First-principles data

1. BeMg3STe3 (R3m): PBEsol static εr 8.5
2. Ag3Bi4ZnZr4 (I4mm): PET-OMat-S (machine-learned potential) (remark: without LO-TO splitting) highest Γ-point phonon frequency 213 cm-1
3. N3Nb2Zr (R32): r²SCAN+D3(BJ)-ATM calculated VBM–CBM gap 0.00 eV
4. Ga6InP7 (R3m): HSE06 length of lattice vector a 3.906 angstrom, length of lattice vector c 67.17 angstrom, density ρ 4.210 g cm⁻³, mean nearest-neighbour distance 2.375 angstrom, smallest first-neighbour distance of indium 2.471 angstrom, maximum distance from In to its first-shell neighbors 2.545 angstrom
5. Cu2HgSe4Si (I-42m), biaxially strained by -4.5% in the (001) plane, cell otherwise fixed: PET-OMAD-S (machine-learned potential) E_strain 46.75 meV atom⁻¹, mean in-plane stress (negative in compression) -8.450 GPa
6. Ag5Zn (P-6m2): PBEsol N(E) within ~0.2 eV of EF 0.291 states/eV per atom, isotropically averaged Drude plasma energy 8.501 eV, ħω_p,ab 8.459 eV, c-axis Drude plasma frequency 8.584 eV, direction-averaged resistivity scaling figure of merit (ρ0λ) 9.069 10⁻¹⁶ Ω m², basal-plane ρλ 8.863 10⁻¹⁶ Ω m²
7. Al2In2La (I4/mmm): PBEsol V/N 23.7 Å3/atom
8. ordered SnS0.4Se0.4Te0.2 (R3m), under biaxial strain of -2.4% in the (10-10) plane: PET-OMat-S (machine-learned potential) wavenumber of the lowest-lying optical phonon at the Brillouin zone centre (negative if imaginary) 37.37 cm-1
9. BrH4INa6 (C2/m): PET-OMat-S (machine-learned potential) enthalpy of formation -0.56 eV atom⁻¹
10. As4S5 (P21/m): MACE-MPA-0+D3(BJ) (machine-learned potential) wavenumber of the lowest-lying optical phonon at the Brillouin zone centre (negative if imaginary) 24.16 cm-1
11. Al6O12W (R-3): r²SCAN+D3(BJ)-ATM (remark: doubtful: it includes the strain energy of another functional's geometry) enthalpy of formation -3.00 eV atom⁻¹
12. Br2Ca2ClO2 (Cm): r2SCAN enthalpy of formation -1.97 eV atom⁻¹
13. BeTe2Zn (R3m), under biaxial strain of +1.5% in the (0001) plane: HSE06 calculated VBM–CBM gap 2.77 eV
14. ordered PbSe0.5Te0.5 (Pmm2): rMS-RPBEl V/N 33.0 Å3/atom
15. Mg3Zn4O7 (R3m), +3% biaxial strain in the (0001) plane: PBEsol wavenumber of the lowest-lying optical phonon at the Brillouin zone centre (negative if imaginary) 49.25 cm-1
16. Au4H4S3Se (Cm): PET-OMat-S+D3(BJ) (machine-learned potential) V/N 18.3 Å3/atom
17. Al4As3Ga2N3 (Cm): HSE06 enthalpy of formation -0.53 eV atom⁻¹
18. AuTa3 (P4/mmm): PBEsol N(E) within ~0.2 eV of EF 0.900 states/eV per atom, Fermi-surface average of vF 3.809 10⁵ m/s, modulus of rigidity (Hill average) 62.08 GPa, Young's modulus E in the Hill approximation 169.8 GPa, elastic tensor component C11 268.9 GPa, elastic tensor component C12 203.3 GPa
19. As3Ga5InP3 (P3m1): r²SCAN+SOC (remark: doubtful: it includes the strain energy of another functional's geometry) enthalpy of formation -0.43 eV atom⁻¹
20. Li2CdSiSe4 (I-4): PBEsol wavenumber of the lowest-lying optical phonon at the Brillouin zone centre (negative if imaginary) 52.28 cm-1
21. Ca2ScC3 (Immm): rSCAN N(E) within ~0.2 eV of EF 0.317 states/eV per atom
22. TlPF6 (R-3m), +1.6% biaxial strain in the (0001) plane, other dimensions held: PBEsol ⟨ε∞⟩ 2.223, long-wavelength index of refraction (isotropic average) 1.491, wavenumber of the lowest-lying optical phonon at the Brillouin zone centre (negative if imaginary) 25.45 cm-1
23. ordered Mo0.75W0.25O3 (Cm), under biaxial strain of +2.4% in the (001) plane: HISS calculated VBM–CBM gap 3.45 eV
24. Al7AuCa2 (P-4m2): PBEsol modulus of rigidity (Hill average) 36.37 GPa, Young's modulus E in the Hill approximation 92.30 GPa, elastic tensor component C11 103.7 GPa, elastic tensor component C12 38.68 GPa, elastic tensor component C13 43.31 GPa, elastic tensor component C33 150.5 GPa
25. MoNbTiZn (P4mm): PET-OMat-S (machine-learned potential) elastic tensor component C44 38.65 GPa, Voigt-Reuss-Hill Poisson ratio ν_VRH 0.340, isotropic aggregate VP 5.221 km/s, aggregate shear-wave velocity VS 2.569 km/s, ΘD (elastic) 338.6 K
26. AlCuIr2 (P4/mmm): HSE06 (remark: doubtful: it includes the strain energy of another functional's geometry) enthalpy of formation -0.44 eV atom⁻¹
27. stannite Cu2CdGeSe4 (I-42m): PET-OMat-S+D3(BJ) (machine-learned potential) enthalpy of formation -0.28 eV atom⁻¹
28. AlCu (P6/mmm): SCAN N(E) within ~0.2 eV of EF 0.263 states/eV per atom
29. MnNi3Ga2 (P-3m1), +1.5% biaxial strain in the (0001) plane: AM05 N(E) within ~0.2 eV of EF 0.608 states/eV per atom, spin polarization ratio near the Fermi energy -25.43 %, maximum spin magnetic moment on a single atom 3.389 Bohr magnetons
30. Ga3NiRh2 (P4/mmm): HSE06 wavenumber of the lowest-lying optical phonon at the Brillouin zone centre (negative if imaginary) 83.42 cm-1
31. MgOZr3 (Pm-3m): BEEF-vdW V/N 18.6 Å3/atom
32. AuLiTlY (F-43m): vdW-DF wavenumber of the lowest-lying optical phonon at the Brillouin zone centre (negative if imaginary) 96.90 cm-1